hexagonal Al3OsGd3Ge2 [P-62m, #189]
functional: r2SCAN meta-GGA
electrons per atom (filled shells, Al 3p): 2.1
band centre from the Fermi level (filled shells, Al 3p): -3.25 eV
electrons per atom (filled shells, Ge 4s): 1.3
band centre from the Fermi level (filled shells, Ge 4s): -8.74 eV
electrons per atom (filled shells, Ge 4p): 3.0
band centre from the Fermi level (filled shells, Ge 4p): -2.54 eV

monoclinic GaY4I5 [C2/m, #12]
functional: r2SCAN+rVV10
resistivity times mean free path along worst axis: 143 ×10⁻¹⁶ Ω m²

orthorhombic Pt3NbTi2 [Imma, #74]
functional: r2SCAN meta-GGA
shear modulus: 102 GPa
Young's modulus: 265 GPa
Poisson ratio: 0.30
density: 13.7 g/cm³
hydrostatic bulk modulus: 219 GPa
universal anisotropy index: 0.91

tetragonal ordered Y2Mg0.5Zn2.5 [P4/mmm, #123]
functional: r2SCAN meta-GGA
width of hyperbolic range: 0.00 eV
mean interband ε2 from 800 to 2500 nm: 35

tetragonal Ga3Pt4HfY2 [P-4m2, #115]
functional: r2SCAN meta-GGA
states at the Fermi level: 0.63 per eV per atom

orthorhombic CuEr2KSe4 [Cmcm, #63]
functional: r2SCAN meta-GGA
remark: 4f levels left out
gap slope with pressure: -38.2 meV/GPa
calculated gap slope with log volume: 1.93 eV
calculated least direct gap slope with log volume: 1.35 eV
hydrostatic bulk modulus: 50.6 GPa

orthorhombic CuCNH2S2 [P2_12_12_1, #19]
functional: r2SCAN meta-GGA
distance to the next valence band: 0.00 eV

Nb3SeBr7 [P3m1]
functional: r2SCAN+rVV10
field gradient Vzz (Nb): -9.59 ×10²¹ V/m²
field gradient's asymmetry (Nb): 0.03
quadrupole coupling size (Nb): 74.2 MHz
highest NQR line (Nb): 12.4 MHz
field gradient Vzz (Se): -2.23 ×10²¹ V/m²
field gradient's asymmetry (Se): 0.00